Computed values

A neutral Li interstitial in Li4NpO5 (I4/m) (30-atom cell) was studied in PBEsol, where its computed largest energy gap near the Fermi level equals 1.510 eV and its computed energy of the lowest unoccupied state relative to the highest occupied state equals 0.000 eV. Within SOGGA11, SrPdIn2Ga2 (Cmc21) is found to have an electronic DOS in a window of about ±0.4 eV centered on the Fermi energy of 0.429 states/eV per atom and an energy of mixing ΔE_mix (reference states: SrPdIn4 and SrPdGa4, both in space group Cmcm) of 29.55 meV atom⁻¹. Within SOGGA, the (010) surface of Na6MgSn2 (C2/m) (10.9 Å film) (remark: doubtful: it includes the strain energy of another functional's geometry) is found to have an E_surf of 0.38 J m⁻². a (11-20)-oriented BaCaCu2Si2 surface (P-3m1) (film thickness 6.1 Å) was studied in vdW-DF3-opt1 (remark: doubtful: it includes the strain energy of another functional's geometry), where its E_surf equals 1.07 J m⁻². VAu3 (P4/nmm) was studied in LDA, where its electronic DOS in a window of about ±0.2 eV centered on the Fermi energy equals 0.737 states/eV per atom. A (100) thin film of Zr2Ni2Sb (roughly 10 angstroms thick, using the ordered phase's crystallographic axes) was studied in rMS-RPBEl, where its computed band gap equals 0.00 eV. Within MS-B86bl, a (100)-oriented ZnGeO3 surface (Pnma) (film thickness 5.1 Å) (remark: doubtful: it includes the strain energy of another functional's geometry) is found to have an E_surf of 0.68 J m⁻². Within HSE06, a neutral vacancy on the strontium sublattice (V_Sr) (12-fold site) in Sr3Mg2Au4Ga2 (P-3m1) (pure-element reservoirs, 33-atom supercell) (remark: doubtful: it includes the strain energy of another functional's geometry) is found to have an E_form of 2.98 eV.